Se4 Ta1 Tl3 (No. 217) was studied in HSE06, where its computed least direct gap equals 2.78 eV.